{"formula": "aqueous H2O2/F⁻ oxidation of the edge SiF2-Si bond on an H-terminated Si10 cage representing Si(100)", "case": "+3 explicit H2O, [etchant] = 1 mol/L, preassociated, alternative to the lowest path, stepwise oxidation", "xc": "r2SCAN-D4/SMD//B3LYP-D4", "remark": "this method missed its lab check; the vibrations don't confirm a saddle", "Gibbs energy barrier at 25 °C (largest rise from the reactants or any minimum reached first) [kJ/mol]": 20.4}
{"formula": "H-terminated Si(100)-(2×1), one H per dimer atom", "case": "etch step (*Si)2(*SiH)SiH + H2O(g) + H2O(g) → (*Si)2SiH(OH) + *SiH2 + H2O(g) (H2O breaking the Si-Si dimer bond, with a second H2O as the proton's relay), 1.18 nm^2 surface supercell", "xc": "transition-state theory on ωB97M-V//r2SCAN+rVV10 with a CCSD(T) cluster correction", "remark": "r2SCAN+rVV10 missed its lab check on barriers", "log10 of the rate constant of crossing the barrier in s⁻¹ (from the adsorbed state, 25 °C)": -13.9, "log10 of the rate constant of crossing the barrier in s⁻¹ (from the adsorbed state, 250 °C)": -3.4}
{"formula": "pristine NiSi(010) in the Pnma setting with b as the smallest lattice parameter", "case": "C atom (bonded to 2 H, N and C; one of 4 alike) of intact adsorbed Zr(NEtMe)4, coverage = 0.44/nm2", "xc": "RPBE ΔSCF on r2SCAN+rVV10 geometries", "remark": "not checked against measurements; the thin slab distorts; the surface is metastable, as it has a lower form; partly dissociated, with a bond stretched by over 18%; a charge-transfer final state, so the main line may lie higher", "core-level C 1s binding-energy shift (relative to C bonded to 2 H, N and C in gaseous Zr(NEtMe)4, after adding the adsorbate-free surface's work function) [eV]": -0.07}
{"formula": "a regular Zr-O bond near the interface of amorphous ZrO2 on amorphous Al2O3", "case": "1.3 Å into the amorphous ZrO2 from interface 1, total charge 0, reaction: Zr-O + H2 → Zr-H + H-O", "xc": "HISS", "remark": "one path at one site in one model; an end point may not be fully relaxed; more than one step, with one saddle converged; not checked against measurements", "energy of the transition state relative to the neutral site alone and H2 in the gas [eV]": 1.65}
{"formula": "orthorhombic Hf0.5Zr0.5O2 between TiN(111) electrodes with 5.6 more O per nm²", "case": "N atom (bonded to 3 Ti at 2.07 to 2.24 Å and 2 Hf at 2.09 to 2.23 Å; 0.0 Å from the defect's centre; 1.5 Å outside the electrode's outer plane that the polarization points towards) at an O vacancy (1.5 Å outside the electrode's outer plane that the polarization points towards) in a stack", "xc": "PBEsol ΔSCF on r2SCAN geometries", "remark": "atoms' shifts narrowly missed their lab check; one small model of the interface; the oxide has a head-to-head domain wall; includes a wider rearrangement of the stack; atoms move off their sites", "core-level N 1s binding-energy shift (relative to the same atom without the defect) [eV]": -0.40, "initial-state part of the N 1s shift (relative to the same atom without the defect) [eV]": -0.50, "final-state (screening) part of the N 1s shift (relative to the same atom without the defect) [eV]": 0.10}
{"formula": "aqueous [Hf(C5H7NO4)(OH)2(H2O)2]", "case": "distorted pentagonal bipyramidal, singlet, ligand bound by 1 amine N and 2 carboxyl O; ligand, in any protonation state: L-glutamate", "xc": "B3LYP-D4/C-PCM with no outer waters", "highest harmonic wavenumber [cm-1]": 3843}
{"formula": "α-cristobalite SiO2(101) with 4.9 single silanols per nm²", "case": "reaction O-H* + BCl3 + NMe3 → O-BCl2* + NMe3·HCl (first ligand exchange), 1.63 nm² cell", "xc": "r2SCAN+rVV10", "remark": "not checked against measurements", "co-adsorption energy of both molecules before reaction (negative if bound) [eV]": -2.16, "reaction energy (from the separated reactants to the separated products, at the best site found) [eV]": -1.46}
{"formula": "B1-phase GaN with Li occupying 12.5% and Hf occupying 25% of cation sites", "case": "zero pressure, one Ga30Hf12Li6N48 SQS", "xc": "r2SCAN meta-GGA", "remark": "not checked against measurements", "lattice constant a [Å]": 4.398}
{"formula": "aqueous [Au(C5H7O2)(OH)(H2O)2]⁺", "case": "square planar, singlet, ligand bound by 1 C; ligand, in any protonation state: acetylacetonate", "xc": "ωB97M-V/SMD//B3LYP-D4 with no outer waters", "intrinsic atomic orbital charge on Au [e]": 1.33, "intrinsic atomic orbital charge on the acetylacetonate ligand [e]": -0.14, "intrinsic atomic orbital charge on the hydroxide ligand [e]": -0.49, "mean intrinsic atomic orbital charge per water ligand [e]": 0.15, "intrinsic atomic orbital charge on the most positive H [e]": 0.450}
{"formula": "β-Si3N4(0001) with respective NH2 and NH surface densities of 6.0 and 6.0 nm⁻²", "case": "reaction Si-N-H* + Si2Cl6 → Si-N-Si(SiCl3)Cl2* + HCl (next cycle's ligand exchange; following N-H* + SiCl4 → N-SiCl3* + HCl and then N-SiCl3* + NH3 → N-SiCl2(NH2)* + HCl and then N-SiCl2(NH2)* + NH3 → N-SiCl(NH2)2* + HCl and then N-SiCl(NH2)2* + NH3 → N-Si(NH2)3* + HCl; the grafted Si is bonded to one NH of the surface; SiCl3 = trichlorosilyl), slab area 1.50 nm² per cell", "xc": "HSE06-D3(BJ)//r2SCAN+rVV10", "remark": "not checked against measurements", "adsorption energy before reaction (negative if bound) [eV]": -1.15, "reaction energy (from the separated reactants to the separated products) [eV]": -0.47, "reaction energy (from the separated reactants to the separated products, at the best site found) [eV]": -0.55, "reaction energy (from the separated reactants to the adsorbed products, before desorption) [eV]": -0.88, "desorption energy of the gaseous product [eV]": 0.41}
{"formula": "B1-phase GaN with Zn occupying 6.25% and W occupying 2.08% of cation sites", "case": "zero pressure, one Ga44Zn3WN48 SQS", "xc": "DFT-LDA", "remark": "the same calculation in HSE06 missed its lab check", "calculated band gap (counting any defect levels) [eV]": 0.5}
{"formula": "In-Ga-Zn oxide (amorphous, 1:2:1 metal atomic ratio)", "case": "O atom (neighbours Ga at 1.77 Å (which has 3 O), Zn at 1.98 Å (4 O), In at 2.10 Å (5 O); 3.03 Å from the defect) at an O vacancy (charge 0; the missing O was bonded to 1 In and 2 Ga; nearest metals Ga at 1.6 Å, In at 1.9 Å, Ga at 2.4 Å, Zn at 2.8 Å and In at 3.6 Å), convolved with a 1 eV broadening function, energies calibrated on the observed peak of ZnO", "xc": "r2SCAN with a full core hole", "remark": "such values missed their lab check; a learned potential made the glass", "onset of the O K-edge absorption (where the cross-section reaches 0.25 Mb) [eV]": 531.55, "centroid of the O K-edge absorption (over 528 to 548 eV) [eV]": 538.71, "peak energy of the O K-edge absorption (1st of 3 peaks) [eV]": 532.9, "peak energy of the O K-edge absorption (2nd of 3 peaks) [eV]": 537.6, "peak energy of the O K-edge absorption (3rd of 3 peaks) [eV]": 546.7}
{"formula": "the reactant complex of the gas-phase protolysis MoOCl3 + (CH3)3CNH2 → MoO((CH3)3CNH)Cl2 + HCl", "case": "doublet", "xc": "ωB97X-D3(BJ)", "entropy at 298 K and 1 bar relative to the separated reactants [J/(mol K)]": -199.4, "total Hirshfeld charge on the first reactant's atoms [e]": -0.28, "net spin population on the first reactant's atoms": 0.98}
{"formula": "the reaction CH3CH2CHC* → CH3CHCHC* + H* on Ir(100)", "xc": "RPBE//rev-vdW-DF2", "activation barrier from the adsorbed reactant [eV]": 0.69}
{"formula": "Al/Ru-terminated RuAl(110) with adsorbed Al(C2H5)F2", "xc": "optB88-vdW//rev-vdW-DF2", "remark": "the same calculation in rev-vdW-DF2 missed its lab check", "adsorption energy (negative if bound) [eV]": -1.79, "formation energy (against Al(s), CH4(g), HF(g) and H2(g)) [eV]": -3.34}
{"formula": "aminated monoclinic HfO2(001) (bridging NH2: 3.8 nm⁻², bridging OH: 3.8 nm⁻²)", "case": "surface N atom (bonded to 2 H and Hf, and to Sn of the adsorbate; 0.5 Å above the adsorbate-free surface's top heavy atom) beside reacted Sn(NMe2)4 (turned into C8H25N4Sn (with H from the slab, on Hf and N)), coverage = 0.95/nm2", "xc": "r2SCAN+rVV10", "remark": "the surface is metastable, as it has a lower form; other products may be lower", "shortest bond length N-H [Å]": 1.01, "longest bond length N-H [Å]": 1.02, "bond length N-Hf [Å]": 2.27, "bond length N-Sn (to the adsorbate) [Å]": 2.22}
{"formula": "TiN(100) with each replaced N exchanged for 3 F, 5.6 per nm², starting from the bare surface", "case": "recoil ejection of TiF from the surface, TiF kicked as a whole normal to and out of the surface, 1 Ti-N and 3 Ti-F bonds to the surface, Ti lying 0.74 Å below the top atom, 0.71 nm² lateral cell, 0 K", "xc": "r2SCAN meta-GGA", "mean Bader charge of the N bonded to it (before the kick) [e]": -1.67}
{"formula": "hexagonal La2O3", "sg": "P-3m1", "case": "Ge on La's site next to Ge on La's site, in its lowest form at each charge", "xc": "HSE06 hybrid DFT", "remark": "its two charges lie on unlike sites or axes; not checked against measurements", "transition level above the valence band top at a hydrostatic volume change of -1.5% (0/-2) [eV]": 3.702, "transition level above the valence band top at a hydrostatic volume change of +1.5% (0/-2) [eV]": 3.523, "transition level above the valence band top at +2% biaxial strain in the (001) plane (0/-2) [eV]": 3.187, "transition level above the valence band top at -1% strain under uniaxial stress along [100] in the most favourable orientation (0/-2) [eV]": 3.585, "transition level above the valence band top at +1% strain under uniaxial stress along [100] in the most favourable orientation (0/-2) [eV]": 3.551}
{"formula": "silver", "sg": "No. 225", "case": "substitutional Rh impurity", "xc": "RPBE on r2SCAN geometries", "remark": "not checked against measurements", "solution energy (against bulk Rh) [eV]": 0.58}
{"formula": "HCOOH* dissociation to HCOO* + H* on (CH3)3CN/Mo(110) with 1.7 (CH3)3CN species/nm²", "case": "cell cross-section 1.75 nm^2", "xc": "harmonic transition-state theory on RPBE//rev-vdW-DF2", "remark": "any barrier to entering the layer is left out; further bonds break past the saddle", "log10 of the reaction probability per collision from the gas (300 °C, if the layer doesn't block it)": -1.9}
{"formula": "α-aluminum oxide", "sg": "No. 167", "case": "Ta on the Al site, charge 0, spin 1, about C3 symmetry, nucleus: Al with 6 O at 1.84 to 1.97 Å, 2.85 Å from the atom with the most spin, mean of 3 alike", "xc": "r2SCAN on HSE06 geometries", "remark": "the isotropic part lacks core polarization", "isotropic ²⁷Al hyperfine coupling a [MHz]": 1.00, "axial ²⁷Al hyperfine coupling b (A∥ = a + 2b) [MHz]": 0.65}
{"formula": "carbon", "sg": "No. 227", "case": "substitutional Ba impurity, 1×10²⁰ cm⁻³ of defects in the -2 charge state, neglecting phonon-carrier scattering", "xc": "PBEsol (partly with r2SCAN force constants) + T-matrix and Boltzmann transport", "remark": "the same calculation in r2SCAN missed its lab check on dopants that give free carriers; from a small supercell, whose images affect the defect strongly", "reduction of the lattice thermal conductivity at 300 K [%]": 84, "added thermal resistivity at 300 K [m K/kW]": 2.2}
{"formula": "gaseous Cu(NMe2)2", "case": "name: bis(dimethylamido)copper", "xc": "binary-encounter-Bethe (BEB) theory on G0W0 levels//ωB97X-D3(BJ)", "remark": "not checked against measurements", "total electron-impact ionization cross section at 8 eV [Å²]": 0.168, "total electron-impact ionization cross section at 10 eV [Å²]": 0.775, "total electron-impact ionization cross section at 12 eV [Å²]": 1.70, "total electron-impact ionization cross section at 15 eV [Å²]": 3.65, "total electron-impact ionization cross section at 20 eV [Å²]": 8.11, "total electron-impact ionization cross section at 30 eV [Å²]": 14.6}
{"formula": "In-Ga-Zn oxide (amorphous, 3:2:1 metal atomic ratio)", "case": "O atom (neighbours Ga at 1.89 Å (which has 5 O), In at 2.06 Å (5 O), In at 2.20 Å (5 O); 2.24 Å from the defect) at an O vacancy holding one H (charge -1; as H on metal; the missing O was bonded to 2 In and 1 Ga; nearest metals Ga at 1.9 Å, In at 2.3 Å, In at 2.3 Å, In at 3.3 Å and In at 3.5 Å)", "xc": "r2SCAN ΔSCF", "remark": "not checked against measurements; a learned potential made the glass; it may ionize in a larger cell; metals trap two of the electrons, and in HSE06 such forms are almost never as stable as charge +1; without the cell's charged background, about 0.2 eV higher per unit of positive charge", "core-level O 1s binding-energy shift (relative to its element's mean in the defect-free film) [eV]": -0.44}
{"formula": "surface obtained by adding 3.1 HF units per nm² to clean Ge(100) with p(2×2) dimer buckling", "case": "recoil ejection of H from the surface, H knocked outward at 0° to the surface normal, starting 0.12 Å below the highest atom, 1 H-Ge bond to the substrate, 1.28 nm² supercell at 0 K", "xc": "RPBE on r2SCAN geometries", "remark": "the same calculation in r2SCAN missed its lab check on differences between elements' cohesive energies", "frozen-atom removal energy (to take neutral H far away with every atom frozen) [eV]": 2.93}
{"formula": "vacancy-compensated Er-doped Pca2₁ HfO2, Er on 6.25% of cation sites and vacancies on 1.56% of O sites", "case": "epitaxially strained to the (001) plane of the polar phase at 0% biaxial strain, in its own lowest-energy orientation, single Hf30Er2O63 SQS", "xc": "DFT (PBEsol)", "remark": "not checked against measurements", "energy relative to the polar Pca21 film [meV per formula unit]": 0.0}
{"formula": "Si-doped α-Ga2O3 (space group R-3c), 1.56% Si on the Ga sublattice, 6.5×10²⁰ cm⁻³", "case": "neutral dopants on a regular lattice, r2SCAN cell of the dopant-free crystal, SOC off", "xc": "LAK on r2SCAN geometries", "remark": "the same calculation in HSE06 missed its lab check", "calculated change in the band gap on doping (between the host-like band edges) [eV]": -0.033}
{"formula": "aqueous-phase Ge–O bond cleavage by H2O in the Ge(OH)3-OSiH3 model cluster for the oxide of SiGe", "case": "neat H₂O, associative path, 6 added explicit H₂O", "xc": "ωB97M-V/C-PCM//B3LYP-D4", "remark": "this method missed its lab check; the change with temperature is unreliable", "log10 of the Eyring rate per bond in s⁻¹ (80 °C, in pure water)": 4.6, "log10 of the Eyring rate per bond in s⁻¹ (160 °C, in pure water)": 4.0}
{"formula": "hexagonal gallium nitride", "case": "Ge on the Ga site complexed with Li on the Ga site, charge +1, spin 1, about C1 symmetry, nucleus: Ge with 4 N at 1.83 to 1.90 Å, part of the defect, 3.87 Å from the atom with the most spin", "xc": "r2SCAN on HSE06 geometries", "remark": "the isotropic part lacks core polarization", "isotropic ⁷³Ge hyperfine coupling a [MHz]": 0.63, "axial ⁷³Ge hyperfine coupling b (A∥ = a + 2b) [MHz]": -0.04}
{"formula": "AsH3 on clean Ni(111)", "case": "molecularly adsorbed at 1.20 per nm²", "xc": "RPBE", "remark": "the same calculation in r2SCAN+rVV10 missed its lab check; at best metastable, as a reacted form is lower in r2SCAN+rVV10", "adsorption energy (negative if bound) [eV]": -0.48}
{"formula": "the reaction NH3* + F* → NH2* + HF* on Pt(111)", "xc": "harmonic transition-state theory on rev-vdW-DF2", "remark": "this method missed its lab check on barriers; a lower minimum lies just before the saddle", "log10 of the forward rate constant in s⁻¹ (200 °C, per site at unit coverages)": 7.6, "log10 of the forward rate constant in s⁻¹ (300 °C, per site at unit coverages)": 8.5, "log10 of the forward rate constant in s⁻¹ (400 °C, per site at unit coverages)": 9.1}
{"formula": "B1-phase GaN with Be occupying 4.17% and Hf occupying 4.17% of cation sites", "case": "zero pressure, one Ga44Be2Hf2N48 SQS", "xc": "r2SCAN+rVV10", "effective coordination number of N": 5.6, "mean bond length of N [Å]": 2.088}